Task: estimate the DFT (r2SCAN) result for monoclinic (P21/c) Hf0.5Zr0.5O2 with C on 3.12% of the cation sites (stress-free, one quasi-random Zr16Hf15CO64 cell) (remark: not checked against measurements).
Answer: smallest pseudocubic lattice constant 5.151 Å, intermediate-length cell edge in the pseudocubic setting 5.187 Å and longest cell edge in the pseudocubic setting 5.323 Å

Q: What does DFT (r2SCAN) give for monoclinic (P21/c) Hf0.25Zr0.75O2 with uncompensated vacancies on 6.25% of the O sites (stress-free, one quasi-random Zr24Hf8O60 cell) (remark: not checked against measurements)?
A: The smallest pseudocubic lattice constant is 5.129 Å, the intermediate-length cell edge in the pseudocubic setting is 5.215 Å and the longest cell edge in the pseudocubic setting is 5.295 Å.

Q: What does DFT-PBEsol give for orthorhombic Hf0.5Zr0.5O2 (space group Pbca, antipolar) (in-plane lattice fixed to the polar phase's (001) plane at -2% biaxial strain, most stable orientation of this phase, one Hf16Zr16O64 special quasirandom structure) (remark: not checked against measurements)?
A: The smallest pseudocubic lattice constant is 4.934 Å, the intermediate-length cell edge in the pseudocubic setting is 5.137 Å and the longest cell edge in the pseudocubic setting is 5.238 Å.

Q: What does DFT-PBEsol give for tetragonal (P42/nmc) HfO2 with La on 12.5% of the cation sites and Mo on 6.25% of the cation sites (stress-free, one quasi-random Hf26La4Mo2O64 cell) (remark: not checked against measurements; the tetragonal cell is distorted, and is tetragonal only on average)?
A: The smallest pseudocubic lattice constant is 5.127 Å, the intermediate-length cell edge in the pseudocubic setting is 5.133 Å and the longest cell edge in the pseudocubic setting is 5.294 Å.

Task: estimate the DFT (LDA) result for tetragonal (P42/nmc) ZrO2 with Ce on 6.25% of the cation sites (clamped to the polar phase's (111) plane at +2% biaxial strain, in its own lowest orientation, one quasi-random Zr30Ce2O64 cell) (remark: not checked against measurements; the tetragonal cell is distorted, and is tetragonal only on average).
Answer: smallest pseudocubic lattice constant 5.088 Å, intermediate-length cell edge in the pseudocubic setting 5.093 Å and longest cell edge in the pseudocubic setting 5.187 Å

Task: estimate the DFT-PBEsol result for antipolar orthorhombic (Pbca) HfO2 with La on 6.25% of the cation sites and compensating vacancies on 1.56% of the O sites, with the dopants filling adjacent cation planes in turn, normal to the polar phase's c axis (variable-cell relaxation to zero stress, Hf30La2O63 supercell) (remark: not checked against measurements).
Answer: smallest pseudocubic lattice constant 5.026 Å, intermediate-length cell edge in the pseudocubic setting 5.082 Å and longest cell edge in the pseudocubic setting 5.239 Å

Q: What does DFT (LDA) give for Te-doped tetragonal Hf0.5Zr0.5O2 (P42/nmc) with 6.25% of the cation sites substituted (0 GPa, Hf15Zr15Te2O64 quasirandom supercell, single configuration) (remark: not checked against measurements)?
A: The smallest pseudocubic lattice constant is 5.036 Å, the intermediate-length cell edge in the pseudocubic setting is 5.039 Å and the longest cell edge in the pseudocubic setting is 5.125 Å.

Task: estimate the r2SCAN+rVV10 result for monoclinic (P21/c) ZrO2 with Si on 6.25% of the cation sites and uncompensated vacancies on 1.56% of the O sites (stress-free, one quasi-random Zr30Si2O63 cell) (remark: not checked against measurements).
Answer: smallest pseudocubic lattice constant 5.139 Å, intermediate-length cell edge in the pseudocubic setting 5.165 Å and longest cell edge in the pseudocubic setting 5.357 Å

Task: estimate the r2SCAN+rVV10 result for Hf0.5Zr0.5O2:N in the monoclinic P21/c phase, N on 3.12% of the anion sublattice, compensating V_O on 1.56% of sites (in-plane lattice fixed to the polar phase's (001) plane at 0% biaxial strain, most stable orientation of this phase, one Hf16Zr16O61N2 special quasirandom structure) (remark: not checked against measurements).
Answer: smallest pseudocubic lattice constant 5.042 Å, intermediate-length cell edge in the pseudocubic setting 5.247 Å and longest cell edge in the pseudocubic setting 5.281 Å

Task: estimate the r2SCAN+rVV10 result for polar orthorhombic (Pca21) HfO2 with uncompensated vacancies on 1.56% of the O sites (clamped to the polar phase's (111) plane at +2% biaxial strain, in its own lowest orientation, Hf32O63 cell) (remark: not checked against measurements).
Answer: smallest pseudocubic lattice constant 5.060 Å, intermediate-length cell edge in the pseudocubic setting 5.070 Å and longest cell edge in the pseudocubic setting 5.276 Å

Q: What does DFT (r2SCAN) give for Mg-doped, O-deficient tetragonal Hf0.5Zr0.5O2 (P42/nmc) with Mg on 6.25% of cation sites and compensating vacancies on 3.12% of O sites (in-plane lattice fixed to the polar phase's (001) plane at -2% biaxial strain, most stable orientation of this phase, one Hf15Zr15Mg2O62 special quasirandom structure) (remark: not checked against measurements; the tetragonal cell is distorted, and is tetragonal only on average)?
A: The smallest pseudocubic lattice constant is 4.955 Å, the intermediate-length cell edge in the pseudocubic setting is 5.132 Å and the longest cell edge in the pseudocubic setting is 5.193 Å.

Task: estimate the r2SCAN+rVV10 result for non-polar orthorhombic (Pbcn) HfO2 (clamped to the polar phase's (111) plane at +2% biaxial strain, in its own lowest orientation) (remark: not checked against measurements).
Answer: smallest pseudocubic lattice constant 4.996 Å, intermediate-length cell edge in the pseudocubic setting 5.179 Å and longest cell edge in the pseudocubic setting 5.539 Å

Task: estimate the hybrid DFT (HSE06) result for monoclinic ZrO2, space group P21/c, with Ge substituted on 18.8% of the cation sublattice (0 GPa, Zr26Ge6O64 quasirandom supercell, single configuration) (remark: not checked against measurements; the monoclinic phase is strongly distorted).
Answer: smallest pseudocubic lattice constant 5.069 Å, intermediate-length cell edge in the pseudocubic setting 5.086 Å and longest cell edge in the pseudocubic setting 5.383 Å

Q: What does DFT-PBEsol give for Ca-doped m-Hf0.5Zr0.5O2 (P21/c), 3.12 cat% Ca, with 1.56% compensating O vacancies (in-plane lattice fixed to the polar phase's (001) plane at -3% biaxial strain, most stable orientation of this phase, one Zr16Hf15CaO63 special quasirandom structure) (remark: not checked against measurements)?
A: The smallest pseudocubic lattice constant is 4.888 Å, the intermediate-length cell edge in the pseudocubic setting is 5.088 Å and the longest cell edge in the pseudocubic setting is 5.416 Å.

Task: estimate the r2SCAN+rVV10 result for Sr-doped, O-deficient tetragonal ZrO2 (P42/nmc) with Sr on 6.25% of cation sites and compensating vacancies on 3.12% of O sites (in-plane lattice fixed to the polar phase's (111) plane at 0% biaxial strain, most stable orientation of this phase, one Zr30Sr2O62 special quasirandom structure) (remark: not checked against measurements).
Answer: smallest pseudocubic lattice constant 5.102 Å, intermediate-length cell edge in the pseudocubic setting 5.133 Å and longest cell edge in the pseudocubic setting 5.202 Å

Task: estimate the DFT (r2SCAN) result for tetragonal Hf0.5Zr0.5O2 in P42/nmc with non-compensating O vacancies at 4.69% of the O sites (0 GPa, Hf16Zr16O61 quasirandom supercell, single configuration) (remark: not checked against measurements).
Answer: smallest pseudocubic lattice constant 5.066 Å, intermediate-length cell edge in the pseudocubic setting 5.068 Å and longest cell edge in the pseudocubic setting 5.197 Å

Q: What does DFT-PBEsol give for tetragonal (P42/nmc) Hf0.75Zr0.25O2 with uncompensated vacancies on 3.12% of the O sites (stress-free, one quasi-random Hf24Zr8O62 cell) (remark: not checked against measurements)?
A: The smallest pseudocubic lattice constant is 5.044 Å, the intermediate-length cell edge in the pseudocubic setting is 5.050 Å and the longest cell edge in the pseudocubic setting is 5.157 Å.

Q: What does r2SCAN+rVV10 give for Dy-doped m-HfO2 (P21/c), 18.8 cat% Dy, with 4.69% compensating O vacancies (0 GPa, Hf26Dy6O61 quasirandom supercell, single configuration) (remark: not checked against measurements)?
A: The smallest pseudocubic lattice constant is 5.174 Å, the intermediate-length cell edge in the pseudocubic setting is 5.202 Å and the longest cell edge in the pseudocubic setting is 5.313 Å.

Task: estimate the r2SCAN+rVV10 result for polar orthorhombic (Pca21) ZrO2 with Gd on 6.25% of the cation sites and compensating vacancies on 1.56% of the O sites (clamped to the polar phase's (001) plane at +2% biaxial strain, in its own lowest orientation, one quasi-random Zr30Gd2O63 cell) (remark: not checked against measurements).
Answer: smallest pseudocubic lattice constant 5.028 Å, intermediate-length cell edge in the pseudocubic setting 5.190 Å and longest cell edge in the pseudocubic setting 5.382 Å

Task: estimate the r2SCAN+rVV10 result for 3.12 cat.% Si-doped tetragonal HfO2 (P42/nmc) with 1.56% uncompensated O vacancies per O site (0 GPa, Hf31SiO63 quasirandom supercell, single configuration) (remark: not checked against measurements).
Answer: smallest pseudocubic lattice constant 5.039 Å, intermediate-length cell edge in the pseudocubic setting 5.040 Å and longest cell edge in the pseudocubic setting 5.169 Å

Q: What does DFT (r2SCAN) give for antipolar orthorhombic (Pbca) ZrO2 doped with 6.25 cat.% Ge (in-plane lattice fixed to the polar phase's (111) plane at +2% biaxial strain, most stable orientation of this phase, one Zr30Ge2O64 special quasirandom structure) (remark: not checked against measurements)?
A: The smallest pseudocubic lattice constant is 5.091 Å, the intermediate-length cell edge in the pseudocubic setting is 5.110 Å and the longest cell edge in the pseudocubic setting is 5.306 Å.

Task: estimate the r2SCAN+rVV10 result for antipolar orthorhombic (Pbca) ZrO2 doped with 6.25 cat.% Si (in-plane lattice fixed to the polar phase's (001) plane at 0% biaxial strain, most stable orientation of this phase, one Zr30Si2O64 special quasirandom structure) (remark: not checked against measurements).
Answer: smallest pseudocubic lattice constant 5.049 Å, intermediate-length cell edge in the pseudocubic setting 5.059 Å and longest cell edge in the pseudocubic setting 5.306 Å

Q: What does DFT-PBEsol give for antipolar orthorhombic (Pbca) ZrO2 doped with 12.5 cat.% Bi, charge-compensated by oxygen vacancies on 3.12% of the O sites (0 GPa, Zr28Bi4O62 quasirandom supercell, single configuration) (remark: not checked against measurements)?
A: The smallest pseudocubic lattice constant is 5.077 Å, the intermediate-length cell edge in the pseudocubic setting is 5.145 Å and the longest cell edge in the pseudocubic setting is 5.286 Å.

Q: What does r2SCAN+rVV10 give for Fe-doped m-Hf0.5Zr0.5O2 (P21/c), 12.5 cat% Fe, with 3.12% compensating O vacancies (0 GPa, Hf14Zr14Fe4O62 quasirandom supercell, single configuration) (remark: not checked against measurements)?
A: The smallest pseudocubic lattice constant is 5.104 Å, the intermediate-length cell edge in the pseudocubic setting is 5.161 Å and the longest cell edge in the pseudocubic setting is 5.289 Å.